| crystal | space group | case | measured | theory | result |
|---|---|---|---|---|---|
| WNbAsP | Imm2 | - | - | TM | density of states within about 0.2 eV of the Fermi level 0.412 states/eV per atom; mean Fermi velocity 4.756 10⁵ m/s |
| magnesium metasilicate post-perovskite | Cmcm | - | MgSiO3 (enstatite, Pbca): band gap 8.8 eV (300 K, normal-incidence specular reflectance) | RS-DDH | theoretical smallest direct gap 8.306 eV |
| LuWO4 | P2/c | at 10 GPa | - | r2SCAN+SOC | density of states within about 0.4 eV of the Fermi level 0.414 states/eV per atom |
| Hg2AsI2 | P-1 | at 8 GPa | - | rVV10 | volume 27.7 Å³ per atom |